First-principles data

DFT-PBE gives orthorhombic ZnMgSSe (Pmm2) (+1% [001] uniaxial strain) a hole mass (harmonic mean over directions) of 0.443 m_e, an energy relative to the unstrained cell of 0.263 meV/atom and a uniaxial stress, positive in tension of 0.409 GPa.
DFT-PBEsol gives Cd6Se5Te (Cm) (+0.8% biaxial strain in the (100) plane) a hole mass (harmonic mean over directions) of 0.196 m_e.
PW91 predicts that ScGa2AlO6 (R3) (remark: doubtful) has a hole mass (harmonic mean over directions) of 2.085 m_e.
DFT (LDA) predicts that monoclinic NbScCl₈ (P2) (remark: doubtful) has a hole mass (harmonic mean over directions) of 2.045 m_e.
PBE+D3 predicts that orthorhombic ordered SnS₁.₅Se₀.₅ (Ima2) (+1% biaxial strain parallel to (001)) (remark: doubtful) has a hole mass (harmonic mean over directions) of 0.742 m_e.
DFT-PBE gives alpha-trisilicon tetranitride (P31c) (under biaxial strain of +3% in the (0001) plane, other dimensions fixed) (remark: doubtful) a hole mass (harmonic mean over directions) of 1.345 m_e and an energy relative to the unstrained cell of 30.28 meV/atom.
DFT (LDA) gives monoclinic LiNaAs₂Se₄ (Cm) (+2% [010] uniaxial strain) a hole mass (harmonic mean over directions) of 0.677 m_e.
DFT-PBEsol gives tetragonal GaAlCdS₄ (I4̄) (-3% biaxial strain parallel to (110)) a hole mass (harmonic mean over directions) of 0.463 m_e, an energy relative to the unstrained cell of 10.89 meV/atom and a mean in-plane stress, positive in tension of -2.552 GPa.